Computed values

According to r²SCAN+rVV10 and r²SCAN, GaPSe$_{3}$S (space group P1, No. 1) has a dimensionless Fröhlich coupling strength for electrons of 0.916, a polaron binding energy for electrons of 26 meV, an electron polaron mass of 0.83 m_0, a Fröhlich α (holes) of 0.887, a polaron binding energy E$_{p}$ (holes) of 25 meV and a hole effective mass including the polaron correction of 0.77 m_0.
According to r²SCAN, SrGeV2O8 (space group C2/c) has a dimensionless Fröhlich coupling strength for electrons of 5.38, a polaron binding energy for electrons of 364 meV, a Fröhlich α (holes) of 6.35 and an average longitudinal optical (LO) phonon energy of 63 meV.
At the r²SCAN level, BaSn(PO4)2 (space group P-3) shows a dimensionless Fröhlich coupling strength for electrons of 3.77, a polaron binding energy for electrons of 179 meV, an electron polaron mass of 1.5 m_0, a Fröhlich α (holes) of 6.82 and an average longitudinal optical (LO) phonon energy of 45 meV.
According to r²SCAN, Zr$_{3}$Ni$_{4}$Sb$_{2}$As$_{2}$ (space group I$\bar{4}$2m, No. 121) has a dimensionless Fröhlich coupling strength for electrons of 0.141, a polaron binding energy for electrons of 4.2 meV, an electron polaron mass of 0.46 m_0, a Fröhlich α (holes) of 0.242, a polaron binding energy E$_{p}$ (holes) of 7.2 meV and a hole effective mass including the polaron correction of 1.2 m_0.
According to r²SCAN, silver dimolybdate (Ag$_{2}$Mo$_{2}$O$_{7}$) (space group P$\bar{1}$, No. 2) has a dimensionless Fröhlich coupling strength for electrons of 4.01, a polaron binding energy for electrons of 165 meV, an electron polaron mass of 6.9 m_0, a Fröhlich α (holes) of 4.45, a polaron binding energy E$_{p}$ (holes) of 187 meV and an average longitudinal optical (LO) phonon energy of 40 meV.
According to r²SCAN, KLiSi$_{2}$O$_{5}$ (space group P2$_{1}$, No. 4) has a dimensionless Fröhlich coupling strength for electrons of 3.42, a polaron binding energy for electrons of 181 meV, an electron polaron mass of 1.1 m_0 and an average longitudinal optical (LO) phonon energy of 51 meV.
According to r²SCAN, NaIO2F2 (space group Cmcm) has a dimensionless Fröhlich coupling strength for electrons of 7.30, a Fröhlich α (holes) of 9.36 and an average longitudinal optical (LO) phonon energy of 43 meV.
At the r²SCAN level, BaZnGaF$_{7}$ (space group P2$_{1}$/c, No. 14) shows a dimensionless Fröhlich coupling strength for electrons of 4.28, a polaron binding energy for electrons of 186 meV, an electron polaron mass of 1.5 m_0, a Fröhlich α (holes) of 29.4 and an average longitudinal optical (LO) phonon energy of 41 meV.
At the r²SCAN level, α-NaNH2 (space group Fddd) shows a dimensionless Fröhlich coupling strength for electrons of 2.48, a polaron binding energy for electrons of 124 meV, an electron polaron mass of 0.75 m_0, a Fröhlich α (holes) of 6.24 and an average longitudinal optical (LO) phonon energy of 49 meV.
At the r²SCAN level, BiO2 (space group C2/c) shows a dimensionless Fröhlich coupling strength for electrons of 1.84, a polaron binding energy for electrons of 94 meV, an electron polaron mass of 1.1 m_0, a Fröhlich α (holes) of 3.43, a polaron binding energy E$_{p}$ (holes) of 180 meV and a hole effective mass including the polaron correction of 6.4 m_0.
According to r²SCAN, CsVO$_{2}$(SeO$_{3}$) (space group P2$_{1}$, No. 4) has a dimensionless Fröhlich coupling strength for electrons of 11.5, a Fröhlich α (holes) of 12.5 and an average longitudinal optical (LO) phonon energy of 40 meV.
At the r²SCAN level, BiMgO(PO4) (space group P21/c) shows a dimensionless Fröhlich coupling strength for electrons of 4.02, a polaron binding energy for electrons of 238 meV, an electron polaron mass of 3.9 m_0, a Fröhlich α (holes) of 6.04 and an average longitudinal optical (LO) phonon energy of 56 meV.